When V6IrPt (Pm-3) is calculated with r2SCAN, the total magnetic moment per atom is 0.00 μ_B/atom.

When Ti2Sn (I4/mmm, No. 139) is calculated with PBE, the total magnetic moment per atom is 0.00 μ_B/atom.

When Cs4PdPb4 (P42/n) is calculated with HSE06, the calculated band gap is 0.77 eV.

We ran r2SCAN fit to orders, Monte Carlo on MnPtF6 (R-3, No. 148) (transition: Néel) and found that its antiferromagnetic ordering temperature T_N by total-energy mapping is 41 K.

When K2MnSe2 (Ibam, No. 72) is calculated with HSE06, the calculated band gap is 3.11 eV.

We ran r2SCAN+U on YCrGeO5 (C2/c, No. 15) and found that its total magnetic moment per atom is 0.00 μ_B/atom.

We ran r2SCAN on Sr2PtIrO5 (P4/m, No. 83) (no spin) and found that its volume is 13.6 A^3/atom.

We ran PBEsol on NiPd (P4/nmm, No. 129) and found that its total magnetic moment per atom is 0.49 μ_B/atom.